Simulation summary

When the SiF2I/HfSi(210) adsorption system (Si-terminated surface, crystal axes chosen so that b < c < a) is calculated with r2SCAN+rVV10//rev-vdW-DF2 (remark: the same calculation in rev-vdW-DF2 missed its lab check), the formation energy (against HF(g), SiH4(g), HI(g) and H2(g)) is -5.02 eV. We ran RPBE//rev-vdW-DF2 on SiHI2* on Mo3Si(110) (Si-terminated) with 4.4 Cl per nm² pre-adsorbed (supercell area of 1.35 nm²) (remark: the same calculation in rev-vdW-DF2 missed its lab check on clean surfaces; the layer rearranges into a higher form than its reference, and a lower one may exist) and found that its formation energy (against HI(g), SiH4(g) and H2(g)) is -2.00 eV. We ran HISS on interstitial O near the a-Al2O3/a-In3GaZn2O8 interface (2.6 Å into the amorphous In3GaZn2O8 from interface 2, bonded to 1 O + 1 Zn at charge +1, bonded to 1 Ga + 1 In + 1 Zn at charge -2, Fermi level at the VBM of amorphous In3GaZn2O8, against O2 molecules) (remark: one site in one model; its depth differs with its charge; not checked against measurements) and found that its formation energy (charge -2) is 4.39 eV. When RhF on Rh(111) with 11.9 preadsorbed Zn atoms per nm² (supercell area of 1.01 nm²) is calculated with optB88-vdW//rev-vdW-DF2 (remark: the same calculation in rev-vdW-DF2 missed its lab check on clean surfaces), the formation energy (against Rh(s), HF(g) and H2(g)) is -0.50 eV and the change in adsorption energy from the clean surface (positive if weaker) is -1.42 eV. When Pt(CO) adsorbed on Si-terminated PtSi(011) (axes b < a < c) precovered with 15.8 Si per nm² (1.58 nm² cell) is calculated with rev-vdW-DF2 (remark: this method missed its lab check on clean surfaces; the surface itself rearranges; the search may have missed a lower arrangement of the layer), the formation energy (against Pt(s), CH4(g), H2O(g) and H2(g)) is 0.40 eV and the change in adsorption energy from the clean surface (positive if weaker) is -0.79 eV. When HCOO adsorbed on the Ru(10-15) surface with 1.8 preadsorbed EtCp ligands per nm² (supercell area of 1.69 nm²) is calculated with r2SCAN+rVV10//rev-vdW-DF2 (remark: the same calculation in rev-vdW-DF2 missed its lab check on clean surfaces), the formation energy (against H2O(g), CH4(g) and H2(g)) is 0.00 eV. We ran HISS on interstitial H near the interfaces of the ZrO2/SiO2 stack on Si(001) (1.4 Å into the amorphous ZrO2 from interface 3, the second interface of SiO2 with ZrO2, bonded to 1 O at charge +1, bonded to 2 Zr at charge -1, Fermi level at the VBM of Si, against H2 molecules) (remark: one site in one model; the H stays a proton, with its electrons on the stack's own atoms; not checked against measurements) and found that its formation energy (charge 0) is 0.91 eV. We ran rev-vdW-DF2 on Al(C2H5)2 adsorbed on θ-CuAl2(101) (Al/Cu-terminated) (remark: this method missed its lab check) and found that its formation energy (against Al(s), CH4(g) and H2(g)) is 1.99 eV. When CH2CH2I coadsorbed with acac on Ir(111) (acac preadsorbed at 3.1 nm⁻²) (1.61 nm² cell, acac: acetylacetonate) is calculated with r2SCAN+rVV10//rev-vdW-DF2 (remark: the same calculation in rev-vdW-DF2 missed its lab check on clean surfaces; the layer rearranges into a higher form than its reference, and a lower one may exist; an adsorbed state may be short-lived; the layer has a lower arrangement that the search missed; the search may have missed a lower arrangement of the layer), the formation energy (against CH4(g), HI(g) and H2(g)) is 1.11 eV. We ran RPBE//rev-vdW-DF2 on Hf/N-terminated HfN(100) with adsorbed HfBr (remark: the same calculation in rev-vdW-DF2 missed its lab check) and found that its formation energy (against Hf(s), HBr(g) and H2(g)) is -0.37 eV. When CHCHCHCC(ads) on Ni2Al3(10-11) with Al termination is calculated with rev-vdW-DF2 (remark: this method missed its lab check), the formation energy (against CH4(g) and H2(g)) is 5.41 eV. We ran r2SCAN on interstitial O near the interface of amorphous HfO2 on amorphous InGa3Zn2O8 (3.1 Å into the amorphous HfO2 from interface 1, bonded to 1 Hf + 2 O at charge +2, bonded to 4 Hf at charge -2, Fermi level at the VBM of amorphous InGa3Zn2O8, against O2 molecules) (remark: one site in one model; includes a wider rearrangement of the stack; the defect moves or rebonds away from this site; not converged with the cell's size; its depth differs with its charge; not checked against measurements) and found that its formation energy (charge -2) is 3.02 eV. We ran HISS on C on Si's site near the interface of nitrided SiO2 on the polar faces of 4H-SiC (0.9 Å into the amorphous SiO2 from interface 2, the C face, (000-1), of 4H-SiC against nitrided SiO2, at a site bonded to 1 C + 3 O, Fermi level at the VBM of 4H-SiC, against graphite and Si) (remark: one site in one model; includes a wider rearrangement of the stack; its depth differs with its charge; not checked against measurements) and found that its formation energy (charge -2) is 13.13 eV. We ran optB88-vdW//rev-vdW-DF2 on SiIOC(CH3)(CHC(CH3)(O)) adsorbed on Ni/Si-terminated NiSi(010) (axes b < a < c) (remark: the same calculation in rev-vdW-DF2 missed its lab check) and found that its formation energy (against CH4(g), H2O(g), SiH4(g), HI(g) and H2(g)) is 0.86 eV. When self-trapped holes (a peroxide at charge +2) in amorphous Ga-Zn oxide (Ga:Zn = 1:1) (within a few Å of a VBM O site (initial bond lengths: O–Ga 1.85 Å, O–Zn 1.92 and 2.04 Å), EF = E_CBM, vs. defect-free film) is calculated with HISS (remark: a learned potential made the glass; not checked against measurements, and a related check on crystals missed; a single hole may be bound too weakly; one site in one model; a lower form of another sort isn't counted), the formation energy (charge +1) is 3.60 eV. We ran HSE06 on interstitial H in the SiO2/Si(001) interface region (0.6 Å from interface 1 on the amorphous SiO2 side, Fermi level at the Si VBM, H2 molecules as reference, 2 Si neighbours (q = +1), 1 Si neighbours (q = -1)) (remark: one site in one model; its depth differs with its charge; not checked against measurements) and found that its formation energy (charge +1) is 0.40 eV. We ran RPBE//rev-vdW-DF2 on a PH surface species on tetragonal MoSi2(110) with Mo and Si in the outermost layer (remark: the same calculation in rev-vdW-DF2 missed its lab check) and found that its formation energy (against PH3(g) and H2(g)) is -0.78 eV. When SiH3SiH2 on Mo(321) with 6.3 preadsorbed I atoms per nm² (supercell area of 1.11 nm²) is calculated with rev-vdW-DF2 (remark: this method missed its lab check on clean surfaces; the layer rearranges into a higher form than its reference, and a lower one may exist; an adsorbate has partly split), the formation energy (against SiH4(g) and H2(g)) is -1.76 eV. We ran r2SCAN on a-ZrO2/a-SiO2 interface with a nearby oxygen vacancy (depth 3.0 Å in a-ZrO2 from interface 2, site with 4 Zr bonds, Fermi level at the a-ZrO2 valence-band maximum, referenced to O2 molecules) (remark: one site in one model; not checked against measurements) and found that its formation energy (charge +1) is 2.45 eV and its formation energy (charge 0) is 6.05 eV. When interstitial F near the a-Al2O3/a-InGaZn4O7 interface (located 0.1 Å inside the amorphous Al2O3 layer from interface 1, coordinated by 1 Al + 1 Zn at charge +1 and by 2 Al at charge -1, Fermi level set to the amorphous InGaZn4O7 VBM, chemical potential from the F2 molecule) is calculated with HISS (remark: one site in one model; includes a wider rearrangement of the stack; the defect moves or rebonds away from this site; not converged with the cell's size; not checked against measurements), the formation energy (charge +1) is -2.48 eV, the formation energy (charge 0) is -1.02 eV and the formation energy (charge -1) is 0.03 eV. When Co/Si-terminated CoSi2(110) with adsorbed CH3CH(CH)N is calculated with rev-vdW-DF2 (remark: this method missed its lab check), the formation energy (against CH4(g), NH3(g) and H2(g)) is 1.97 eV. When interstitial O near the a-HfO2/a-In2O3 interface (2.9 Å into the amorphous In2O3 from interface 2, bonded to 1 Hf + 2 In at charge +1, bonded to 4 In at charge -2, Fermi level at the VBM of amorphous In2O3, against O2 molecules) is calculated with HISS (remark: one site in one model; the defect moves or rebonds away from this site; not checked against measurements), the formation energy (charge 0) is 0.41 eV. When AlH(CH3) adsorbed on Al/Ni-terminated NiAl(110) precovered with 3.0 (EtCp) per nm² (1.64 nm² cell) is calculated with rev-vdW-DF2 (remark: this method missed its lab check on clean surfaces; an adsorbed state may be short-lived), the formation energy (against Al(s) and CH4(g)) is -0.06 eV. When CHC adsorbed on Al-terminated D023-ZrAl3(110) is calculated with RPBE//rev-vdW-DF2 (remark: the same calculation in rev-vdW-DF2 missed its lab check), the formation energy (against CH4(g) and H2(g)) is 3.70 eV. We ran HSE06 on an H interstitial near the HfO2/GaAs(110) interface (1.9 Å into the GaAs from interface 2, the lower (110) face of GaAs against HfO2, bonded to 1 As + 1 Ga at charge +1, bonded to 1 Ga at charge -1, Fermi level at the VBM of GaAs, against H2 molecules) (remark: one site in one model; its depth differs with its charge; not checked against measurements) and found that its formation energy (charge +1) is 0.80 eV. We ran HSE06+D3(BJ) on a near-interfacial O vacancy in the am-Al2O3/SnO(001) heterostructure (7.6 Å into the SnO from interface 2, at a site bonded to 4 Sn, Fermi level at the VBM of SnO, against O2 molecules) (remark: one site in one model; not converged with the cell's size; not checked against measurements) and found that its formation energy (charge +2) is 4.41 eV. We ran RPBE//rev-vdW-DF2 on Cu(CH3) adsorbed on Al/Cu-terminated η2-CuAl (001) (b < c < a axis convention) (remark: the same calculation in rev-vdW-DF2 missed its lab check) and found that its formation energy (against Cu(s), CH4(g) and H2(g)) is 0.71 eV. When interstitial Si near the interface of Si4O5N2 on Si(001) (0.3 Å into the amorphous Si4O5N2 from interface 1, bonded to 1 N + 3 Si at charge +2, bonded to 1 O + 2 Si at charge -2, Fermi level at the VBM of Si, against Si) is calculated with HSE06 (remark: one site in one model; not checked against measurements), the formation energy (charge 0) is 0.64 eV. We ran optB88-vdW//rev-vdW-DF2 on adsorbed SiF on the Si-terminated (10-12) surface of NbSi2 at a preadsorbed Si coverage of 13.7 atoms nm⁻² (supercell area of 1.53 nm²) (remark: the same calculation in rev-vdW-DF2 missed its lab check on clean surfaces; the surface itself rearranges; the layer has a lower arrangement that the search missed) and found that its formation energy (against HF(g), SiH4(g) and H2(g)) is -1.29 eV and its change in adsorption energy from the clean surface (positive if weaker) is 0.48 eV. When AlH(CH3)* on RuAl(100) (Al-terminated) with 5.6 Cl per nm² pre-adsorbed (supercell area of 1.07 nm²) is calculated with rev-vdW-DF2 (remark: this method missed its lab check on clean surfaces; the search may have missed a lower arrangement of the layer), the formation energy (against Al(s) and CH4(g)) is -0.77 eV and the change in adsorption energy from the clean surface (positive if weaker) is -0.96 eV. We ran r2SCAN on interstitial H near the interface of Al2SiO5 on GaN(0001) (0.3 Å into the GaN from interface 2, the N face, (000-1), of GaN against Al2SiO5, bonded to 1 N at charge +1, bonded to 1 Si at charge -1, Fermi level at the VBM of GaN, against H2 molecules) (remark: one site in one model; the H stays a proton, with its electrons on the stack's own atoms; not checked against measurements) and found that its formation energy (charge 0) is 1.73 eV. We ran HSE06 on H_i at the Si3N4/Al0.25Ga0.75N interface for both polarities of Al0.25Ga0.75N (0.1 Å into the amorphous Si3N4 from interface 2, the N face, (000-1), of Al0.25Ga0.75N against Si3N4, bonded to 1 N at charge +1, bonded to 1 Si at charge -1, Fermi level at the VBM of Al0.25Ga0.75N, against H2 molecules) (remark: one site in one model; not checked against measurements) and found that its formation energy (charge +1) is -3.44 eV and its formation energy (charge -1) is 2.93 eV.